Computed values

## OH-terminated amorphous SiO2 (4.1 OH nm⁻²), tricarbonyl(cycloheptatriene)molybdenum adsorbed on a full inhibitor layer of acetic acid (bound by AcOH + OH* → C2H3O2* + H2O; 3.4 per nm²), surface cell area 1.45 nm²
ωB97M-V//r2SCAN+rVV10 results
remark: not checked against measurements; one patch of a glass that a learned potential made; the slab has a lower form
molecular adsorption energy (negative if bound): -0.81 eV

## interstitial Rh atom in amorphous hydrogenated silicon carbonitride, a-SiCN:H, containing 39 at.% H, charge q = +1, E_F − E_VBM = E_g/2, mean of the per-cell minimum-energy sites
DFT-r2SCAN results
remark: not checked against measurements; the glass is a bond-switching model; the glass settled further in some cells
solution energy with bulk rhodium as the reference state: 2.06 eV
dissolution energy with respect to a free Rh atom: -3.35 eV

## amorphous In-Ga-Zn-O (In:Ga:Zn = 2:1:3), In atom (bonded to 6 O; 3.52 Å from the defect) at an O vacancy (charge 0; the missing O was bonded to 2 In and 1 Zn; nearest metals Zn at 1.7 Å, In at 1.9 Å, In at 2.1 Å, In at 3.3 Å and Zn at 3.5 Å)
LAK on r2SCAN geometries results
remark: such values missed their lab check, which had only other elements; a learned potential made the glass; it may ionize in a larger cell
C_Q (e²qQ/h) of ¹¹⁵In: 142 MHz

## amorphous form of InGaZnO4, O atom (bonded to 1 In and 2 Ga; 2.88 Å from the defect) at an O vacancy holding one H (charge -1; as H on metal; the missing O was bonded to 1 Ga and 3 Zn; nearest metals Zn at 1.8 Å, Zn at 1.9 Å, Zn at 2.0 Å, Ga at 3.0 Å and In at 3.3 Å)
HSE06 on r2SCAN geometries results
remark: such values missed their lab check; a learned potential made the glass; it may ionize in a larger cell; metals trap two of the electrons, and in HSE06 such forms are almost never as stable as charge +1
C_Q (e²qQ/h) of ¹⁷O: 5.94 MHz